Computed values

Cs2Tl2TeSe2 (C2/m) by r²SCAN+rVV10 => hole effective mass along the b axis 0.55 m_e, hole effective mass at 14° from [101] 0.89 m_e, hole effective mass at 13° from [10−1] 6.4 m_e
PtIn3Ga3Ge2 (P-62m) by r2SCAN meta-GGA => unscreened Drude plasma frequency ħω_p 5.87 eV, minimum unscreened ħω_p over polarizations 5.46 eV, energy of the lowest plasmon mode 13.86 eV, negative of the ratio of the real to the imaginary part of the permittivity at 633 nm 0.72, absorptance averaged over the solar spectrum in the opaque limit 21 %, fraction of daylight transmitted by a 10-nm-thick film 10 %
W2RhIr2B5 (Imm2) by r2SCAN meta-GGA => unscreened Drude plasma frequency ħω_p 4.12 eV, minimum unscreened ħω_p over polarizations 3.33 eV, absorptance averaged over the solar spectrum in the opaque limit 43 %, fraction of daylight transmitted by a 10-nm-thick film 20 %, energy width ΔE of the hyperbolic window 0.00 eV, mean imaginary part of the interband dielectric function from 800 to 2500 nm 38
Ca(OH)F (Pmn21) by r2SCAN meta-GGA => O 2p orbital occupancy per atom 5.2, occupied O 2p band centre relative to the VBM -1.23 eV, H 1s orbital occupancy per atom 0.3, occupied H 1s band centre relative to the VBM -4.26 eV, F 2p orbital occupancy per atom 5.8, occupied F 2p band centre relative to the VBM -2.65 eV
RbLiHfF6 (P-31c) by r2SCAN meta-GGA => dE_g/dP 111 meV/GPa, calculated ∂E_g/∂(ln V) -2.96 eV, calculated dE_g^dir/d ln V -2.57 eV, bulk modulus B 26.7 GPa
LiGaPaCl6 (P-31c) by r²SCAN+rVV10 shifted to the HSE06 gap => RI at 589 nm (polarization ⊥ c) 1.82, refractive index along the c axis at 589 nm 1.81
Sr6MgW4O18 (P1) by r²SCAN+U => distance to the convex hull 126 meV/atom, calculated density 6.29 g/cc
Sr2Ca3Sn4 (P21/c) by r2SCAN meta-GGA => Sn 5s orbital occupancy per atom 1.7, occupied Sn 5s band centre relative to E_F -6.77 eV, Sn 5p orbital occupancy per atom 3.8, occupied Sn 5p band centre relative to E_F -1.33 eV
La12Co6Bi (Im-3) by r2SCAN meta-GGA => net magnetization 0.03 Bohr magnetons per atom
Cr3O(PO4)3 (P21/m) by r²SCAN+U => calculated bandgap 0.00 eV
L12 Ni3Pd by r2SCAN meta-GGA => unscreened Drude plasma frequency ħω_p 7.15 eV, negative of the ratio of the real to the imaginary part of the permittivity at 633 nm 0.80, absorptance averaged over the solar spectrum in the opaque limit 25 %, fraction of daylight transmitted by a 10-nm-thick film 20 %, mean imaginary part of the interband dielectric function from 800 to 2500 nm 34
Zr3Sn2 (P4/mbm) by r2SCAN meta-GGA => mean imaginary part of the interband dielectric function from 800 to 2500 nm 27